Calculated properties

We ran DFT (r2SCAN) on an In atom (neighbours O at 2.11, 2.12, 2.17, 2.18, 2.24 and 2.51 Å; nearest metal Ga at 3.08 Å; 5.15 Å from the defect) at an O vacancy holding one H (charge 0; as H on metal; the missing O was bonded to 2 Ga and 1 Zn; nearest metals Zn at 1.8 Å, Ga at 1.9 Å, Ga at 1.9 Å, Zn at 3.2 Å and In at 3.3 Å) in a-InGaZnO4 (remark: a learned potential made the glass; it may ionize in a larger cell; this form is never the stable one in HSE06) and found that its net s spin on the atom (in its PAW sphere) is 0.008 electrons, its net p spin on the atom (in its PAW sphere) is 0.004 electrons and its net d spin on the atom (in its PAW sphere) is 0.000 electrons.